First-principles data

α-cristobalite silica (space group P4₁2₁2), (0 0 1) facet, 5.2 Å film / DFT (LDA) / CBM depth below vacuum 4.56 eV; vs measured: SiO2 (amorphous): electron affinity 0.9 eV (298 K)
ordered AlSe₀.₅S₀.₅, two-dimensional structure / r2SCAN+D3(BJ) / CBM depth below vacuum 3.92 eV
InSc₂N₃ (indium scandium nitride), (101̄0)-oriented film, about 11 Å thick ({211} on the underlying cubic axes) / DFT-PBE / CBM depth below vacuum 3.42 eV
Cd2PI (space group P3m1), (11-20) surface, 4.3 Å film / DFT (r2SCAN) / CBM depth below vacuum 3.28 eV